DFT results

We ran PBEsol+D3(BJ) on wurtz-stannite AgCd₂GaS₄ (-1.2% uniaxial deformation along [001]) and found that its computed electronic band gap is 1.18 eV. Experimentally, unstrained AgCd2GaS4 (orthorhombic, Pmn21) has an optical gap of 2.15 eV (300 K). We ran PBEsol+SOC on iron disilicide (FeSi₂) (C2/m) and found that its computed electronic band gap is 0.00 eV. In experiments on FeSi2 (β, orthorhombic, Cmce), the band gap is 0.87 eV (298 K, direct). When Ge₂H₈N₂ (P2₁/c) is calculated with MS-PBEl, the computed electronic band gap is 3.49 eV. We ran r²SCAN on SrNi2P2 (I4/mmm) (+1.2% biaxial strain in the (110) plane) and found that its computed electronic band gap is 0.00 eV. In experiments on unstrained SrNi2P2 (phase not stated), the band gap is 0 eV (a metal, no gap). When Bi2Sb4SeTe8 (Cm) is calculated with LDA, the computed electronic band gap is 0.22 eV. When Ti₂GeN (P6₃/mmc) (+2.25% shear, axes [0001] and [1-100]) is calculated with TPSS, the computed electronic band gap is 0.00 eV. We ran HSE06+D3(BJ) on TaWS₂Se₂ (Pm) and found that its computed electronic band gap is 0.00 eV. When vanadium manganese germanide (VMn₂Ge) (P4/mmm) (fixed VMn₂Si cell) is calculated with LDA, the computed electronic band gap is 0.00 eV. When zirconium palladium indium arsenide (Zr₂Pd₂InAs) (I-42d) is calculated with DD-r2SCANH, the computed electronic band gap is 0.72 eV. When barium indium vanadium fluoride (BaInVF₆) (P312) is calculated with HSE06, the computed electronic band gap is 3.57 eV. We ran HSE06 on Cr₂GeN (P6₃/mmc) and found that its computed electronic band gap is 0.00 eV. We ran HSE06 on Mg₃SnSi₂O₈ (C2/m) and found that its computed electronic band gap is 3.21 eV.